Q: What does r2SCAN give for YbClF (P4/nmm) (at 600 K)?
A: The frequency at 50% cumulative lattice thermal conductivity is 49 cm⁻¹ and the frequency at 90% cumulative lattice thermal conductivity is 266 cm⁻¹.